First-principles data

## PdPt3Se4S4 in No. 2
TPSS results
remark: doubtful: it includes the strain energy of another functional's geometry
mixing energy relative to PdSeS and PtSeS in the P21/c structure: -1.830 meV atom⁻¹